Relaxed structures from a DFT study of C on Si's site near the interface of nitrided SiO2 on 4H-SiC(11-20)

They can include metastable forms and reference structures, such as a clean host or a free molecule. Learned potentials proposed many of the starting structures, and made any amorphous part.

A periodic cell (C69H4N12O60Si106, charge -2), relaxed in HSE06:
251
Lattice="10.6618 0 0 0 10.0772 0 0.2082 1.0451 27.3764" pbc="T T T"
Si 2.634 0.167 0.633
C 2.722 2.128 0.587
Si 0.95 2.881 0.672
Si 9.953 5.386 0.707
Si 6.2 7.815 0.747
C 6.306 9.689 0.722
Si 8.016 0.402 0.753
Si 6.261 2.848 0.812
Si 4.593 5.281 0.814
Si 0.942 7.838 0.802
N 7.847 2.149 0.925
N 0.875 4.643 0.87
N 6.213 4.599 0.917
N 4.63 7.032 0.929
N 10.017 7.133 0.921
N 1.008 9.599 0.871
C 0.036 2.122 2.148
C 8.934 4.663 2.134
C 3.622 9.653 2.143
Si 0.079 0.233 2.197
Si 5.377 0.255 2.225
Si 3.578 2.74 2.229
Si 8.908 2.772 2.197
C 3.582 4.637 2.24
Si 1.818 5.267 2.228
Si 7.164 5.279 2.222
C 1.881 7.148 2.239
C 7.212 7.165 2.17
Si 3.654 7.748 2.237
Si 8.985 7.794 2.208
C 8.967 9.696 2.167
C 5.342 2.139 2.261
Si 2.719 0.213 3.731
C 2.688 2.111 3.738
Si 0.915 2.746 3.74
Si 9.824 5.279 3.745
C 6.287 9.684 3.74
Si 8.068 0.242 3.754
C 8.059 2.144 3.755
Si 6.269 2.762 3.782
C 0.934 4.638 3.759
C 6.284 4.655 3.769
Si 4.496 5.27 3.785
C 4.521 7.169 3.786
C 9.833 7.178 3.765
Si 0.958 7.79 3.782
Si 6.3 7.795 3.755
C 0.94 9.682 3.753
Si 0.058 0.228 5.3
Si 5.395 0.232 5.286
C 0.043 2.125 5.279
C 5.373 2.126 5.29
Si 3.595 2.743 5.289
Si 8.932 2.755 5.299
C 3.603 4.633 5.298
C 8.939 4.645 5.276
Si 1.826 5.269 5.301
Si 7.165 5.276 5.305
C 1.844 7.163 5.302
C 7.178 7.17 5.287
Si 3.621 7.79 5.313
Si 8.954 7.796 5.307
C 3.614 9.679 5.272
C 8.944 9.682 5.282
C 2.708 2.125 6.819
C 8.04 2.129 6.819
Si 0.935 2.75 6.827
Si 6.266 2.753 6.826
C 0.939 4.639 6.823
C 6.271 4.642 6.825
Si 4.497 5.271 6.839
Si 9.83 5.275 6.825
C 4.503 7.165 6.84
C 9.836 7.167 6.836
Si 0.947 7.793 6.841
Si 6.278 7.794 6.832
C 0.944 9.679 6.832
C 6.276 9.68 6.814
Si 2.715 10.309 6.829
Si 8.051 10.314 6.827
C 5.37 2.126 8.341
C 8.938 4.636 8.346
C 7.172 7.163 8.348
C 10.705 2.124 8.352
Si 8.93 2.748 8.361
Si 3.597 2.75 8.367
C 3.603 4.639 8.357
Si 1.827 5.271 8.365
Si 7.165 5.274 8.362
C 1.836 7.167 8.367
Si 3.612 7.793 8.38
Si 8.948 7.79 8.377
C 3.605 9.68 8.357
C 8.942 9.677 8.354
Si 5.383 10.305 8.354
Si 10.718 10.307 8.382
C 2.705 2.125 9.901
C 8.034 2.119 9.875
Si 0.925 2.743 9.902
Si 6.264 2.749 9.877
C 0.935 4.634 9.884
C 6.268 4.64 9.882
Si 4.496 5.272 9.894
Si 9.824 5.275 9.893
C 4.499 7.167 9.915
C 9.84 7.161 9.902
Si 0.945 7.797 9.917
Si 6.279 7.795 9.882
C 0.944 9.681 9.923
C 6.273 9.675 9.868
Si 2.717 10.306 9.91
Si 8.049 10.306 9.904
C 5.37 2.124 11.388
C 10.698 2.119 11.431
Si 8.905 2.735 11.43
Si 3.595 2.753 11.437
C 3.612 4.649 11.416
C 8.914 4.617 11.398
Si 1.826 5.275 11.416
Si 7.15 5.275 11.418
C 1.825 7.173 11.442
C 7.182 7.171 11.388
Si 8.965 7.81 11.436
C 3.614 9.682 11.448
C 8.928 9.686 11.431
Si 5.409 10.301 11.411
Si 3.63 7.789 11.471
Si 10.703 10.288 11.491
Si 6.25 2.755 12.925
C 0.943 4.618 12.938
Si 9.844 5.227 12.897
C 6.318 9.683 12.942
C 2.676 2.133 13.005
C 7.999 2.155 12.959
Si 0.904 2.73 12.994
C 6.242 4.63 12.973
Si 4.481 5.28 12.976
C 9.793 7.137 13.02
C 4.598 7.16 13.033
Si 0.934 7.803 13.003
Si 6.399 7.791 12.972
Si 2.692 10.324 12.987
Si 8.104 10.337 13.028
C 0.94 9.683 13.084
N 7.527 7.006 14.142
N 5.231 2.127 14.217
N 2.018 7.098 14.225
C 8.921 7.293 14.203
N 10.664 2.09 14.34
N 3.489 4.614 14.289
Si 5.348 10.439 14.333
Si 3.652 2.86 14.423
Si 7.276 5.285 14.396
Si 1.879 5.364 14.367
N 8.982 9.974 14.383
Si 9.008 2.673 14.474
C 9.001 4.568 14.471
Si 3.589 7.818 14.459
C 3.647 9.68 14.455
Si 10.56 10.395 14.553
O 9.518 7.034 15.431
H 3.138 10.037 15.358
O 6.276 10.092 15.595
O 0.901 5.155 15.681
H 8.401 2.284 15.762
O 6.467 4.937 15.763
Si 9.947 5.463 15.781
O 4.162 7.342 15.916
O 3.177 2.513 15.971
O 0.493 9.949 16.079
O 4.168 4.681 17.101
Si 5.75 5.048 17.174
Si 6.384 10 17.156
O 9.543 5.188 17.342
Si 3.351 3.319 17.369
Si 4.637 7.589 17.426
O 7.76 9.336 17.605
O 5.836 6.551 17.749
O 5.146 9.099 17.671
Si 0.542 9.985 17.686
O 6.409 1.391 17.789
O 1.924 3.58 18.056
O 0.42 1.439 18.174
O 6.42 3.996 18.2
O 1.945 9.418 18.286
O 4.228 2.518 18.489
O 3.438 7.323 18.484
O 10.08 9.175 18.563
Si 5.835 2.575 18.679
Si 9.876 5.082 18.905
Si 0.947 2.701 18.989
Si 8.533 9.315 19
O 10.308 3.588 19.346
O 0.449 6.065 19.305
Si 2.745 8.497 19.34
O 7.908 8.072 19.828
O 8.63 5.537 19.854
O 8.27 10.619 19.946
O 3.932 9.31 20.076
O 6.31 2.37 20.2
O 1.774 2.267 20.312
O 1.804 7.893 20.521
Si 0.668 6.782 20.737
Si 8.446 6.882 20.75
Si 7.201 1.243 20.938
O 9.913 7.392 21.24
O 6.132 10.197 21.443
Si 4.554 9.813 21.463
O 3.728 1.073 21.805
Si 2.342 1.88 21.752
O 1.031 5.703 21.9
O 7.478 6.622 22.012
O 8.038 1.997 22.11
O 1.184 1.005 22.487
O 4.317 8.641 22.552
O 2.675 3.184 22.658
O 9.67 4.134 22.667
Si 8.312 3.294 23.043
O 6.994 4.243 22.955
Si 0.177 5.168 23.17
Si 6.848 5.826 23.284
O 5.313 6.347 23.539
Si 4.942 7.919 23.846
O 10.19 6.381 23.989
O 6.397 8.55 24.081
Si 1.024 10.867 24.08
Si 2.322 3.41 24.218
O 1.201 4.553 24.247
O 10.135 10.753 24.442
O 1.898 9.608 24.542
O 8.564 2.792 24.567
O 7.701 6.013 24.657
O 1.65 2.078 24.832
O 7.565 10.53 25.025
O 3.596 3.766 25.121
Si 9.107 6.676 25.132
O 3.995 8.245 25.129
O 8.889 8.273 25.066
Si 8.89 1.349 25.208
Si 7.434 8.945 25.227
Si 2.841 9.188 25.789
O 9.543 6.138 26.59
O 6.908 8.413 26.645
O 3.386 10.5 26.628
Si 4.042 3.996 26.658
O 9.16 1.336 26.788
H 0.427 3.621 26.804
O 1.884 8.378 26.807
O 5.592 3.475 26.851
O 4.118 5.622 26.874
H 5.973 11.08 27.21

A periodic cell (C69H4N12O60Si106, charge +2), relaxed in HSE06:
251
Lattice="10.6618 0 0 0 10.0772 0 0.2082 1.0451 27.3764" pbc="T T T"
Si 2.628 0.162 0.613
C 2.72 2.119 0.584
Si 8.014 0.39 0.739
Si 0.948 2.868 0.653
Si 9.95 5.376 0.69
Si 6.196 7.803 0.723
C 6.303 9.676 0.723
Si 6.261 2.837 0.8
Si 4.59 5.269 0.795
Si 0.936 7.834 0.783
N 7.844 2.135 0.938
N 0.87 4.628 0.873
N 6.208 4.586 0.922
N 4.631 7.018 0.935
N 10.016 7.121 0.93
N 1.005 9.593 0.881
C 8.934 4.651 2.138
C 3.618 9.642 2.144
Si 0.074 0.224 2.186
Si 5.374 0.247 2.212
C 0.038 2.111 2.152
Si 3.579 2.727 2.212
Si 8.91 2.76 2.188
C 3.58 4.624 2.238
Si 1.818 5.256 2.211
Si 7.165 5.266 2.208
C 1.877 7.136 2.233
C 7.207 7.154 2.168
Si 3.648 7.735 2.218
Si 8.98 7.783 2.192
C 8.963 9.684 2.174
C 5.343 2.128 2.266
Si 2.72 0.199 3.715
Si 8.068 0.23 3.738
C 2.692 2.097 3.743
Si 0.918 2.732 3.728
Si 9.823 5.262 3.727
Si 6.299 7.779 3.735
C 6.288 9.67 3.744
C 8.062 2.131 3.767
Si 6.271 2.747 3.769
C 0.934 4.624 3.762
C 6.285 4.641 3.774
Si 4.495 5.254 3.767
C 4.52 7.155 3.783
C 9.835 7.162 3.768
Si 0.96 7.774 3.757
C 0.94 9.666 3.758
Si 0.062 0.218 5.286
Si 5.394 0.218 5.273
C 0.051 2.11 5.29
C 5.381 2.112 5.303
Si 3.601 2.728 5.277
Si 8.941 2.739 5.291
C 3.606 4.618 5.303
C 8.941 4.628 5.282
Si 1.831 5.249 5.284
Si 7.168 5.261 5.29
C 1.846 7.147 5.298
C 7.179 7.155 5.288
Si 3.622 7.776 5.292
Si 8.947 7.782 5.284
C 3.615 9.664 5.278
C 8.947 9.667 5.291
C 2.719 2.108 6.834
C 8.049 2.111 6.84
Si 0.944 2.73 6.816
Si 6.272 2.737 6.822
C 0.946 4.619 6.833
C 6.278 4.626 6.835
Si 9.837 5.25 6.808
Si 4.501 5.252 6.823
C 4.51 7.148 6.84
C 9.844 7.145 6.835
Si 0.957 7.774 6.815
Si 6.28 7.778 6.806
C 0.95 9.66 6.839
C 6.279 9.664 6.823
Si 2.725 10.294 6.813
Si 8.053 10.298 6.812
Si 7.171 5.253 8.35
Si 8.936 7.779 8.332
Si 5.388 10.299 8.342
C 5.384 2.113 8.366
C 10.718 2.102 8.37
Si 3.609 2.732 8.363
Si 8.942 2.727 8.36
C 3.615 4.622 8.371
C 8.944 4.616 8.355
Si 1.841 5.245 8.351
C 1.852 7.142 8.354
C 7.173 7.149 8.354
Si 3.622 7.777 8.358
C 3.613 9.664 8.37
C 8.947 9.658 8.369
Si 0.063 10.289 8.366
C 2.722 2.107 9.927
C 8.044 2.104 9.914
Si 0.943 2.715 9.898
Si 6.269 2.742 9.884
C 0.952 4.604 9.901
C 6.284 4.63 9.899
Si 9.839 5.217 9.874
Si 4.508 5.252 9.889
C 9.871 7.119 9.878
C 4.514 7.151 9.914
Si 0.977 7.767 9.868
Si 6.287 7.783 9.869
C 0.953 9.65 9.933
C 6.277 9.667 9.889
Si 2.729 10.291 9.905
Si 8.05 10.3 9.882
C 5.394 2.143 11.435
C 10.713 2.087 11.448
C 3.646 4.635 11.444
C 8.927 4.579 11.418
Si 1.857 5.205 11.418
Si 7.166 5.254 11.418
C 1.865 7.121 11.394
C 7.203 7.158 11.409
Si 8.949 7.808 11.357
C 8.948 9.671 11.445
Si 5.393 10.323 11.401
Si 3.602 2.742 11.461
Si 8.925 2.687 11.453
Si 3.676 7.785 11.46
C 3.61 9.674 11.469
Si 10.73 10.278 11.47
C 10.092 7.041 12.626
Si 9.889 5.178 12.88
Si 6.368 7.842 12.933
C 6.281 9.699 12.941
Si 0.898 2.641 13.019
Si 6.266 2.761 12.991
C 0.963 4.554 12.982
C 6.308 4.68 13.028
Si 4.505 5.277 12.999
C 4.623 7.161 13.033
Si 1.09 7.802 12.975
Si 8.043 10.24 12.986
Si 2.728 10.321 13.023
C 2.679 2.116 13.055
C 8.034 2.082 13.066
C 0.95 9.647 13.097
N 2.083 7.098 14.196
N 7.554 7.276 14.218
N 10.542 1.892 14.325
N 5.238 2.146 14.262
N 3.499 4.618 14.302
N 8.957 9.285 14.302
Si 1.903 5.371 14.388
Si 7.314 5.422 14.442
Si 5.366 10.464 14.389
Si 9.009 2.744 14.542
Si 3.652 2.865 14.482
C 9.035 4.701 14.499
Si 3.653 7.818 14.49
C 3.675 9.68 14.495
C 8.666 7.978 14.629
Si 10.603 10.21 14.608
O 9.553 7.327 15.374
H 3.17 10.023 15.407
O 6.4 10.118 15.571
O 0.869 5.342 15.677
H 8.412 2.353 15.836
O 6.529 5.148 15.801
Si 9.94 5.665 15.808
O 4.226 7.307 15.904
O 3.163 2.531 16.003
O 0.381 9.835 16.125
O 4.201 4.697 17.052
Si 5.761 5.111 17.223
Si 6.384 10.04 17.174
O 9.477 5.469 17.321
Si 3.36 3.363 17.412
Si 4.614 7.619 17.45
O 5.106 9.149 17.571
O 7.756 9.371 17.625
O 6.367 1.445 17.745
O 5.811 6.601 17.825
Si 0.52 10.009 17.774
O 1.914 3.642 18.029
O 0.417 1.503 18.059
O 6.459 4.016 18.157
O 1.936 9.473 18.317
O 3.358 7.359 18.414
O 4.236 2.587 18.527
O 10.049 9.22 18.615
Si 5.848 2.619 18.702
Si 0.893 2.766 18.94
Si 9.831 5.191 18.903
O 10.219 3.649 19.147
Si 8.497 9.356 19.065
O 0.432 6.111 19.314
Si 2.734 8.512 19.365
O 8.587 5.602 19.845
O 7.857 8.114 19.856
O 3.993 9.245 20.043
O 8.241 10.68 19.951
O 6.335 2.427 20.202
O 1.646 2.327 20.288
O 1.786 7.925 20.529
Si 0.645 6.817 20.768
Si 8.412 6.927 20.789
Si 7.185 1.29 20.983
O 9.888 7.444 21.234
Si 4.531 9.835 21.449
O 6.101 10.25 21.44
O 3.657 1.09 21.645
Si 2.277 1.903 21.712
O 1.001 5.723 21.901
O 7.457 6.645 22.038
O 8.029 2.019 22.146
O 1.153 1.004 22.459
O 2.649 3.185 22.627
O 4.286 8.698 22.563
O 9.664 4.141 22.677
O 6.982 4.262 22.973
Si 8.303 3.321 23.081
Si 10.83 5.176 23.187
Si 6.818 5.841 23.308
O 5.285 6.371 23.533
Si 4.926 7.945 23.84
O 10.171 6.387 23.995
O 6.386 8.571 24.066
Si 1.001 10.872 24.058
Si 2.315 3.411 24.194
O 1.214 4.572 24.246
O 10.113 10.758 24.428
O 1.878 9.616 24.529
O 8.557 2.812 24.601
O 7.672 6.033 24.678
O 1.632 2.084 24.805
O 3.596 3.742 25.105
Si 9.086 6.688 25.132
O 3.987 8.256 25.131
O 8.881 8.286 25.073
O 7.548 10.544 25.051
Si 8.882 1.354 25.209
Si 7.423 8.955 25.213
Si 2.823 9.193 25.765
Si 4.042 3.982 26.632
O 9.527 6.137 26.593
O 6.896 8.401 26.633
O 3.373 10.497 26.626
O 9.17 1.325 26.796
H 0.409 3.603 26.799
O 1.877 8.378 26.799
O 5.589 3.459 26.855
O 4.112 5.606 26.87
H 5.973 11.067 27.208

A periodic cell (C137H8N24O120Si213, charge +2), relaxed in HSE06:
502
Lattice="10.6618 10.0772 0 -10.6618 10.0772 0 0.2082 1.0451 27.3764" pbc="T T T"
Si -8.031 10.247 0.615
Si 2.628 10.248 0.613
C -7.941 12.207 0.583
C 2.721 12.208 0.581
Si 0.948 2.88 0.655
Si -0.711 5.388 0.694
Si -4.465 7.815 0.727
Si 6.196 7.815 0.723
C -4.361 9.688 0.721
C 6.302 9.688 0.719
Si -2.65 10.479 0.74
Si 8.013 10.479 0.739
Si 0.948 12.957 0.653
Si -0.712 15.464 0.688
Si 4.588 5.281 0.796
Si 0.935 7.844 0.784
Si -4.402 12.927 0.801
Si 6.261 12.928 0.8
Si 4.59 15.359 0.796
Si 0.938 17.919 0.785
N -4.453 4.6 0.919
N 0.872 4.64 0.873
N -6.032 7.032 0.931
N 4.629 7.031 0.929
N -0.648 7.134 0.923
N -9.656 9.603 0.875
N 1.004 9.605 0.875
N -2.818 12.225 0.934
N 7.845 12.225 0.934
N -4.454 14.677 0.918
N 0.871 14.718 0.869
N -0.646 17.211 0.92
C -1.729 4.665 2.137
C -7.044 9.655 2.143
C 3.618 9.655 2.14
C 0.037 12.202 2.147
C -1.729 14.742 2.133
Si 0.074 0.236 2.184
C 0.038 2.125 2.15
Si -1.753 2.774 2.189
C 3.579 4.637 2.236
Si -3.498 5.281 2.21
Si 1.816 5.27 2.215
C -3.455 7.168 2.167
C 1.877 7.15 2.231
C 7.207 7.167 2.164
Si -7.014 7.748 2.22
Si 3.647 7.748 2.218
Si -1.681 7.795 2.194
C -1.701 9.697 2.17
C 8.962 9.697 2.17
Si -5.288 10.337 2.214
Si 0.073 10.313 2.185
Si 5.374 10.338 2.211
Si -7.083 12.817 2.214
Si 3.579 12.818 2.212
Si -1.754 12.851 2.187
C 3.58 14.715 2.235
Si 1.817 15.346 2.212
Si -3.499 15.357 2.208
C 1.877 17.227 2.233
Si -1.681 17.873 2.19
C -5.32 12.219 2.264
C 5.343 12.219 2.262
Si 0.916 2.748 3.73
Si -0.84 5.279 3.732
Si -4.362 7.793 3.739
Si 6.298 7.793 3.735
C -4.376 9.685 3.742
C 6.287 9.686 3.739
Si -7.943 10.291 3.718
Si -2.594 10.32 3.74
Si 2.718 10.29 3.715
Si 8.067 10.322 3.738
C -7.972 12.189 3.741
C 2.691 12.189 3.738
Si 0.916 12.823 3.727
Si -0.84 15.354 3.725
C 0.933 4.64 3.761
C -4.377 4.656 3.772
Si 4.493 5.269 3.769
C -6.142 7.17 3.78
C -0.829 7.179 3.763
C 4.519 7.17 3.778
Si 0.958 7.788 3.759
C -9.723 9.682 3.754
C 0.938 9.681 3.753
C -2.601 12.223 3.762
C 8.062 12.223 3.764
Si -4.392 12.839 3.771
Si 6.27 12.84 3.77
C -4.379 14.732 3.77
C 0.933 14.716 3.757
Si 4.495 15.347 3.768
C -0.828 17.255 3.76
Si 0.959 17.866 3.758
Si 0.06 0.236 5.286
C 0.049 2.128 5.287
Si -1.722 2.758 5.294
C -1.722 4.646 5.283
C 3.603 4.634 5.3
Si -3.495 5.279 5.294
Si 1.827 5.267 5.289
C -3.484 7.172 5.286
C 1.843 7.164 5.296
C 7.177 7.171 5.282
Si -7.039 7.792 5.294
Si -1.71 7.794 5.291
Si 3.619 7.791 5.293
C -7.048 9.68 5.275
C -1.717 9.682 5.286
C 3.614 9.68 5.271
C 8.945 9.684 5.285
Si -5.268 10.311 5.277
Si 0.059 10.309 5.287
Si 5.392 10.312 5.272
C -5.283 12.205 5.299
C 0.048 12.203 5.283
C 5.38 12.206 5.297
Si -7.063 12.822 5.279
Si -1.724 12.83 5.291
Si 3.599 12.821 5.276
C -1.724 14.721 5.275
C 3.605 14.712 5.298
Si 1.829 15.343 5.283
Si -3.498 15.354 5.29
C 1.845 17.241 5.293
Si -1.715 17.874 5.281
Si 0.942 2.752 6.819
C -4.385 4.644 6.833
C 0.943 4.639 6.832
Si -0.829 5.274 6.818
Si 4.496 5.269 6.825
C -6.154 7.166 6.836
C -0.824 7.167 6.83
C 4.506 7.166 6.834
Si -4.378 7.793 6.814
Si 0.952 7.789 6.823
Si 6.276 7.794 6.804
C -9.714 9.679 6.835
C -4.385 9.681 6.821
C 0.948 9.677 6.833
C 6.278 9.681 6.815
Si -7.938 10.312 6.816
Si -2.608 10.31 6.818
Si 2.721 10.309 6.812
Si 8.052 10.318 6.812
C -7.946 12.204 6.831
C -2.616 12.204 6.832
C 2.716 12.202 6.825
C 8.049 12.209 6.837
Si -4.392 12.829 6.823
Si 0.941 12.823 6.814
Si 6.271 12.834 6.822
C -4.389 14.719 6.83
C 0.943 14.714 6.824
Si -0.829 15.345 6.804
Si 4.501 15.347 6.823
C -0.82 17.241 6.822
Si 0.954 17.869 6.813
C 7.173 7.166 8.344
Si -5.272 10.314 8.349
Si 5.385 10.316 8.338
C -1.723 14.709 8.343
Si -3.496 15.347 8.348
Si 1.838 15.342 8.346
C 1.848 17.24 8.347
Si -1.728 17.875 8.324
C 0.054 2.126 8.367
Si -1.722 2.755 8.366
C -1.719 4.641 8.364
C 3.608 4.64 8.367
Si -3.493 5.276 8.357
Si 1.832 5.269 8.36
C -3.49 7.168 8.353
C 1.845 7.163 8.358
Si -7.041 7.795 8.359
Si -1.71 7.787 8.357
Si 3.616 7.792 8.36
C -7.051 9.682 8.367
C -1.717 9.676 8.362
C 3.612 9.681 8.36
C 8.945 9.68 8.361
Si 0.059 10.303 8.368
C -5.282 12.207 8.361
C 0.052 12.197 8.358
C 5.382 12.208 8.357
Si -7.056 12.829 8.365
Si -1.725 12.818 8.357
Si 3.606 12.827 8.359
C 3.611 14.717 8.363
Si 0.061 20.391 8.366
Si 0.938 2.747 9.902
C -4.383 4.647 9.897
C 0.944 4.633 9.904
Si -0.833 5.263 9.901
Si 4.5 5.273 9.891
C -6.157 7.169 9.909
C -0.813 7.159 9.893
C 4.52 7.17 9.905
Si -4.367 7.796 9.885
Si 0.965 7.782 9.889
Si 6.283 7.799 9.86
C -9.712 9.673 9.927
C -4.385 9.683 9.887
C 0.951 9.672 9.923
C 6.28 9.684 9.876
Si -7.932 10.312 9.907
Si -2.603 10.303 9.895
Si 2.722 10.306 9.899
Si 8.048 10.326 9.878
C -7.945 12.205 9.923
C -2.62 12.196 9.904
C 2.716 12.202 9.911
C 8.044 12.208 9.913
Si -4.393 12.831 9.885
Si 0.937 12.809 9.89
Si 6.267 12.839 9.882
C -4.384 14.723 9.893
C 0.945 14.701 9.885
Si -0.828 15.319 9.861
Si 4.506 15.347 9.887
C -0.801 17.222 9.855
Si 0.964 17.869 9.858
Si -1.713 17.904 11.341
C 0.044 2.113 11.443
C 3.632 4.655 11.439
Si -3.504 5.277 11.432
Si 1.839 5.252 11.433
C -3.472 7.174 11.41
C 1.867 7.162 11.417
C 7.2 7.177 11.403
Si -1.683 7.789 11.422
Si 3.645 7.794 11.442
C -1.714 9.684 11.442
C 3.612 9.688 11.448
C 8.945 9.687 11.433
Si -5.25 10.325 11.418
Si 5.381 10.332 11.386
C -5.27 12.233 11.432
C 0.049 12.191 11.434
C 5.384 12.223 11.414
Si -1.737 12.79 11.44
Si 3.597 12.831 11.447
C -1.737 14.685 11.4
C 3.632 14.725 11.428
Si 1.85 15.305 11.402
Si -3.501 15.351 11.411
C 1.838 17.218 11.383
Si -1.74 2.731 11.463
C -1.734 4.623 11.452
Si -6.998 7.802 11.458
C -7.052 9.692 11.466
Si 0.064 10.292 11.472
Si -7.064 12.841 11.46
Si 0.061 20.384 11.465
C -0.563 17.143 12.614
Si 6.345 7.856 12.923
C 6.27 9.709 12.928
Si -0.775 15.282 12.861
Si 0.882 2.686 13.017
C 0.933 4.597 12.982
Si -0.811 5.267 12.96
Si 4.493 5.296 12.992
C -6.084 7.167 13.011
C -0.756 7.156 12.951
C 4.603 7.177 13.022
Si -4.314 7.793 12.965
Si 1.011 7.78 12.967
C -4.352 9.693 12.952
Si -7.939 10.345 13.016
Si -2.572 10.293 13.011
Si 2.716 10.326 12.997
Si 8.029 10.257 12.968
C -7.995 12.216 13.049
C -2.626 12.213 13.041
C 2.679 12.209 13.031
C 8.017 12.162 13.049
Si 0.907 12.762 12.996
Si 6.248 12.836 12.971
Si -4.393 12.86 12.982
C 0.963 14.667 12.959
C 6.276 14.725 13.011
C -4.363 14.781 13.017
Si 4.494 15.358 12.988
Si 1.084 17.906 12.977
C 0.961 9.671 13.079
C 0.945 19.745 13.087
N 2.044 7.093 14.218
N 5.221 12.218 14.246
N 2.064 17.198 14.199
N -3.123 17.372 14.212
N -0.133 1.9 14.31
N 3.507 4.626 14.296
N -3.317 7.127 14.257
N 8.946 9.299 14.286
N -1.635 9.573 14.343
N -0.076 12.084 14.319
N -5.422 12.233 14.251
N 3.484 14.706 14.297
Si 1.893 5.363 14.402
Si -1.707 7.807 14.426
Si -5.29 10.467 14.37
Si 5.344 10.465 14.374
Si -3.357 15.52 14.427
Si 1.895 15.467 14.376
Si -1.681 2.736 14.543
C -1.654 4.642 14.547
Si -3.408 5.372 14.46
Si -7.021 7.834 14.479
Si 3.608 7.818 14.474
C -6.991 9.696 14.481
C 3.659 9.683 14.478
Si -1.64 12.864 14.514
Si 3.642 12.949 14.463
Si -7.007 12.956 14.471
C -1.633 14.817 14.477
Si -0.05 10.322 14.573
C -2.012 18.074 14.621
Si -0.07 20.311 14.589
H -7.487 10.042 15.396
H 3.142 10.036 15.379
O -1.127 17.426 15.377
O -4.299 10.121 15.58
O 6.378 10.123 15.564
O 0.929 5.153 15.714
O -1.005 7.098 15.729
O 0.858 15.436 15.666
O -4.203 4.949 15.795
H 8.398 12.316 15.808
H -2.232 12.478 15.81
O -4.126 15.223 15.796
Si -0.731 15.764 15.788
Si -0.67 5.493 15.916
O -6.484 7.333 15.914
O 4.227 7.312 15.882
O -7.497 12.613 15.996
O 3.151 12.611 15.987
O 0.458 9.913 16.087
O 0.36 19.922 16.112
O 4.206 4.691 17.063
O 4.152 14.775 17.095
Si -4.261 10.024 17.167
Si 6.365 10.041 17.161
Si 5.732 15.144 17.216
Si -4.895 15.184 17.214
O -1.189 15.55 17.307
O -1.107 5.066 17.406
Si -6.026 7.612 17.442
Si 4.608 7.613 17.424
Si -7.289 13.426 17.406
Si 3.328 13.423 17.403
O -5.531 9.138 17.61
O 5.096 9.143 17.572
O -2.894 9.339 17.606
O 7.738 9.368 17.614
Si 0.534 10.003 17.73
O -4.234 11.507 17.745
O -4.827 6.578 17.758
O 5.81 6.599 17.812
O 6.352 11.514 17.761
Si 0.514 20.065 17.753
O 1.879 13.696 18.02
O 0.451 1.475 18.087
O 1.946 3.605 18.085
O 0.381 11.556 18.102
O -4.191 14.093 18.156
O 6.395 14.09 18.227
O -8.74 9.405 18.274
O 1.951 9.485 18.307
O 3.357 7.349 18.397
O -6.39 12.634 18.497
O 4.19 12.622 18.517
O 3.425 17.426 18.469
O -0.586 9.176 18.563
O -0.628 19.292 18.603
Si -4.781 12.679 18.681
Si 5.8 12.674 18.716
Si 0.869 12.83 18.945
Si -0.838 15.265 18.883
Si 0.976 2.689 19.007
Si -0.782 5.034 18.991
Si -2.133 9.296 19.025
Si 8.482 9.354 19.048
O -0.46 13.725 19.154
O 0.439 6.046 19.327
Si 2.732 8.505 19.341
O 0.427 16.183 19.3
O -0.326 3.544 19.415
Si -7.924 8.509 19.36
O -2.762 8.033 19.802
O -2.08 15.68 19.831
O -2.041 5.502 19.898
O 7.851 8.112 19.851
O -2.389 10.606 19.949
O 8.22 10.671 19.945
O 3.992 9.221 20.045
O -6.732 9.33 20.061
O -4.298 12.464 20.184
O 6.277 12.465 20.221
O -8.848 12.254 20.279
O 1.637 12.418 20.3
O 1.782 7.907 20.502
O 1.788 17.99 20.523
Si 0.658 6.787 20.756
Si -2.229 6.869 20.773
Si 0.644 16.886 20.752
Si -2.252 17 20.776
Si -3.448 11.319 20.955
Si 7.166 11.348 20.983
O -0.763 7.403 21.235
O -0.775 17.511 21.226
Si 4.524 9.812 21.447
O -4.53 10.199 21.419
Si -6.105 9.81 21.469
O 6.097 10.223 21.462
O 3.646 11.143 21.645
Si 2.277 11.975 21.709
O -6.923 11.142 21.829
Si -8.316 11.933 21.759
O 1.029 5.716 21.914
O 0.998 15.79 21.887
O -3.202 6.632 22.026
O -3.203 16.714 22.031
O -2.621 12.07 22.123
O 8.026 12.086 22.133
O -6.342 8.621 22.532
O -9.485 11.065 22.477
O 1.147 11.088 22.465
O 4.277 8.677 22.566
O 2.668 13.249 22.63
O -8.013 13.261 22.635
O -0.991 4.141 22.677
O -0.998 14.205 22.656
O -3.676 14.325 22.953
O 6.99 14.325 22.966
Si -2.35 3.309 23.066
Si -2.358 13.377 23.054
Si 0.179 5.172 23.187
Si 0.164 15.241 23.169
Si -3.826 5.827 23.3
Si -3.84 15.904 23.297
O 5.289 6.358 23.532
O -5.36 6.341 23.554
Si -5.722 7.915 23.842
Si 4.924 7.931 23.841
O -0.472 6.388 23.998
O -0.494 16.448 23.985
O -4.268 8.555 24.069
O 6.382 8.561 24.068
Si -9.648 10.862 24.073
Si 1.008 10.871 24.063
Si 2.318 3.406 24.203
Si 2.321 13.484 24.192
O 1.209 14.636 24.228
O 1.208 4.557 24.257
O 10.125 10.75 24.438
O -0.538 10.752 24.442
O -8.775 9.603 24.54
O 1.891 9.616 24.524
O -2.104 12.878 24.577
O 8.566 12.878 24.587
O -2.967 6.018 24.668
O -2.987 16.092 24.67
O -9.015 12.151 24.819
O 1.641 12.158 24.811
O -3.109 10.537 25.04
O 7.556 10.536 25.037
Si -1.561 6.683 25.13
O 3.989 8.249 25.136
O -6.665 8.252 25.126
O -1.775 8.28 25.073
O -7.063 13.827 25.108
O 3.595 13.833 25.105
Si -1.575 16.753 25.124
O -1.784 18.351 25.058
Si -3.233 8.948 25.215
Si 7.424 8.949 25.209
Si -1.779 11.429 25.204
Si 8.886 11.426 25.206
Si -7.824 9.188 25.774
Si 2.829 9.194 25.768
O -1.128 6.138 26.594
O -3.761 8.408 26.637
O 6.903 8.409 26.634
O -7.28 10.498 26.629
O 3.376 10.502 26.624
Si -6.62 14.07 26.637
Si 4.041 14.073 26.634
O -1.131 16.217 26.588
H 0.413 3.616 26.799
O 1.874 8.386 26.797
O -1.5 11.415 26.791
O 9.164 11.408 26.792
H 0.414 13.694 26.795
O 1.889 18.455 26.807
O 4.112 5.617 26.869
O -5.072 13.549 26.853
O 5.59 13.551 26.851
O 4.113 15.697 26.868
H -4.692 11.079 27.207
H 5.972 11.079 27.204
